Computed values

* ordered Sn0.25Ge0.25Si0.5O2 (C2, no. 5): rigid-ion Morse (force field) volume 19.5 A^3/atom
* GaAlInN3 (Pmm2, no. 25), point defect V_{Ga}^0, 24-atom cell: HSE06@PBE (remark: doubtful) calculated widest DOS gap near the Fermi level EF 0.576 eV